Compound & Space group & Functional & Result \\
\hline
La$_{2}$FePdSi$_{4}$ & Amm2 & r2SCAN & avg. Bader charge (La) 1.47 e; avg. Bader charge (Fe) 0.03 e; avg. Bader charge (Pd) -0.96 e; avg. Bader charge (Si) -0.50 e \\
K2Ce2MnSe6 & C2/m & r2SCAN+rVV10 & N$_{V}$ (300 K) 7.6e+20 per cm³; ΔE to next VB (same spin) 0.08 eV; energy separation between the spin-up and spin-down valence-band maxima 0.66 eV \\
InGaF4 & C2/c & r2SCAN+rVV10 & theoretical VBM–CBM gap 3.2 eV \\
V$_{2}$CrNi & P4/mmm & r2SCAN & mean imaginary dielectric constant ε₂ due to interband transitions at wavelengths of 800 to 2500 nm 41 \\
CrNb2Te4 & C2/m & r2SCAN & shear modulus μ 35.3 GPa; Young's modulus E 89.3 GPa; Poisson ratio 0.27; crystal density 7.26 g/cc; modulus of hydrostatic compression 63.2 GPa; universal anisotropic index 0.65 \\
anatase-type ZrO$_{2}$ & I4$_{1}$/amd & r2SCAN & minimum Zr–O interatomic distance 2.07 Å \\
Ac$_{3}$Cu$_{2}$GaO$_{9}$ & P$\bar{3}$m1 & r2SCAN & minimum Cu–O interatomic distance 1.96 Å; minimum Ga–O interatomic distance 1.96 Å; minimum Ac–O interatomic distance 2.77 Å \\
Mg$_{8}$RhBi$_{2}$ & C2/m & r2SCAN & bare intraband plasma frequency ħω_p 3.74 eV; lowest of the three principal unscreened plasma energies 2.06 eV; lowest bulk plasmon energy 11.82 eV; solar absorptance at zero transmittance 43 %; VLT (10 nm film) 17 %; width of the hyperbolic frequency range 0.07 eV \\